Simulation summary

At the r²SCAN level, the Ca-Mg-Ga compound Ca2Mg3Ga4 [Cmce, orthorhombic] shows a Ca 3d partial density of states at the Fermi level per eV per Ca atom of 0.43, a Ga 4s partial density of states at the Fermi level per eV per Ga atom of 0.080 and a Ga 4p partial density of states at the Fermi level per eV per Ga atom of 0.38.